Crystal & System & Functional & Remark & Energy of the substitutional Zn above the most stable state of Zn there [eV] \\
\hline
migration of zinc in the plane of the coincidence interface between Rh(111) and the Ti-terminated (111) face of TiN & 16:13 supercell match, relative rotation 13.9°, with the strain (-0.4% and -0.4%) applied to TiN & DFT-r2SCAN & this method missed its lab check; an idealized interface & 0.00 \\